DFT results

DFT-r2SCAN gives MgTaMn4 (F-43m) a plasma frequency of 2.36 eV, a rms Fermi velocity of 2.50 ×10⁵ m/s and a resistivity times mean free path of 23.5 ×10⁻¹⁶ Ω m².

DFT-r2SCAN gives Zr4N3 (zirconium nitride) (C2/m) a plasma frequency of 3.58 eV, a rms Fermi velocity of 4.40 ×10⁵ m/s, a resistivity times mean free path of 17.7 ×10⁻¹⁶ Ω m², a lowest plasma frequency of 3.17 eV, a highest plasma frequency of 4.12 eV and a resistivity times mean free path along best axis of 13.4 ×10⁻¹⁶ Ω m².

DFT-r2SCAN gives intermetallic Sc4Rh7Sn6 (Im-3m) a plasma frequency of 2.79 eV, a rms Fermi velocity of 3.48 ×10⁵ m/s and a resistivity times mean free path of 23.4 ×10⁻¹⁶ Ω m².

DFT-r2SCAN predicts that intermetallic Y2RhIr3Ga4 (P-4m2) has a plasma frequency of 4.06 eV, a rms Fermi velocity of 5.16 ×10⁵ m/s, a resistivity times mean free path of 16.1 ×10⁻¹⁶ Ω m², a lowest plasma frequency of 3.24 eV, a highest plasma frequency of 4.42 eV and a resistivity times mean free path along best axis of 13.4 ×10⁻¹⁶ Ω m².

DFT-r2SCAN gives MoNi6Rh (Fmmm) a plasma frequency of 2.74 eV, a rms Fermi velocity of 1.90 ×10⁵ m/s, a resistivity times mean free path of 14.5 ×10⁻¹⁶ Ω m², a lowest plasma frequency of 2.60 eV, a highest plasma frequency of 2.95 eV and a resistivity times mean free path along best axis of 12.6 ×10⁻¹⁶ Ω m².

DFT-r2SCAN gives intermetallic Fe3Pd4Au (Pmma) a plasma frequency of 4.86 eV, a rms Fermi velocity of 5.05 ×10⁵ m/s, a resistivity times mean free path of 14.5 ×10⁻¹⁶ Ω m², a lowest plasma frequency of 4.69 eV, a highest plasma frequency of 5.02 eV and a resistivity times mean free path along best axis of 12.4 ×10⁻¹⁶ Ω m².

DFT-r2SCAN predicts that Y2Ni4GeP3 (P-4m2) has a plasma frequency of 3.78 eV, a rms Fermi velocity of 4.09 ×10⁵ m/s, a resistivity times mean free path of 15.2 ×10⁻¹⁶ Ω m², a lowest plasma frequency of 2.79 eV, a highest plasma frequency of 4.18 eV and a resistivity times mean free path along best axis of 12.6 ×10⁻¹⁶ Ω m².

DFT-r2SCAN gives intermetallic YMg14Ni (Amm2) a plasma frequency of 4.10 eV, a rms Fermi velocity of 5.86 ×10⁵ m/s, a resistivity times mean free path of 18.6 ×10⁻¹⁶ Ω m², a lowest plasma frequency of 3.14 eV, a highest plasma frequency of 4.62 eV and a resistivity times mean free path along best axis of 15.1 ×10⁻¹⁶ Ω m².

DFT-r2SCAN predicts that Ba5SnGe2 (barium tin germanide) (I4/mcm) has a plasma frequency of 0.88 eV, a rms Fermi velocity of 2.21 ×10⁵ m/s, a resistivity times mean free path of 164 ×10⁻¹⁶ Ω m², a lowest plasma frequency of 0.42 eV, a highest plasma frequency of 1.04 eV and a resistivity times mean free path along best axis of 122 ×10⁻¹⁶ Ω m².

DFT-r2SCAN gives YPt7Sb2 (yttrium platinum antimonide) (I4/mmm) a plasma frequency of 4.43 eV, a rms Fermi velocity of 7.29 ×10⁵ m/s, a resistivity times mean free path of 19.2 ×10⁻¹⁶ Ω m², a lowest plasma frequency of 4.41 eV, a highest plasma frequency of 4.44 eV and a resistivity times mean free path along best axis of 19.0 ×10⁻¹⁶ Ω m².

DFT-r2SCAN gives intermetallic MoGa (P4/nmm) a plasma frequency of 4.73 eV, a rms Fermi velocity of 5.04 ×10⁵ m/s, a resistivity times mean free path of 12.1 ×10⁻¹⁶ Ω m², a lowest plasma frequency of 3.34 eV, a highest plasma frequency of 5.29 eV and a resistivity times mean free path along best axis of 9.60 ×10⁻¹⁶ Ω m².

DFT-r2SCAN predicts that intermetallic Sr3Zn3In (Cmcm) has a plasma frequency of 2.71 eV, a rms Fermi velocity of 4.27 ×10⁵ m/s, a resistivity times mean free path of 30.7 ×10⁻¹⁶ Ω m², a lowest plasma frequency of 1.82 eV, a highest plasma frequency of 3.22 eV and a resistivity times mean free path along best axis of 21.8 ×10⁻¹⁶ Ω m².

DFT-r2SCAN predicts that PtYGeSi (Cmcm) has a plasma frequency of 4.61 eV, a rms Fermi velocity of 7.73 ×10⁵ m/s, a resistivity times mean free path of 18.7 ×10⁻¹⁶ Ω m², a lowest plasma frequency of 3.56 eV, a highest plasma frequency of 5.43 eV and a resistivity times mean free path along best axis of 14.4 ×10⁻¹⁶ Ω m².

DFT-r2SCAN predicts that intermetallic LaY2Au3 (P4/mmm) has a plasma frequency of 4.94 eV, a rms Fermi velocity of 5.98 ×10⁵ m/s, a resistivity times mean free path of 12.6 ×10⁻¹⁶ Ω m², a lowest plasma frequency of 3.68 eV, a highest plasma frequency of 5.46 eV and a resistivity times mean free path along best axis of 10.5 ×10⁻¹⁶ Ω m².

DFT-r2SCAN predicts that intermetallic LaCo4Al (Cmmm) has a plasma frequency of 3.07 eV, a rms Fermi velocity of 3.35 ×10⁵ m/s, a resistivity times mean free path of 18.8 ×10⁻¹⁶ Ω m², a lowest plasma frequency of 2.01 eV, a highest plasma frequency of 3.51 eV and a resistivity times mean free path along best axis of 14.8 ×10⁻¹⁶ Ω m².

DFT-r2SCAN predicts that intermetallic La2Cu3Au (Fmmm) has a plasma frequency of 4.52 eV, a rms Fermi velocity of 5.38 ×10⁵ m/s, a resistivity times mean free path of 13.7 ×10⁻¹⁶ Ω m², a lowest plasma frequency of 3.80 eV, a highest plasma frequency of 4.97 eV and a resistivity times mean free path along best axis of 11.7 ×10⁻¹⁶ Ω m².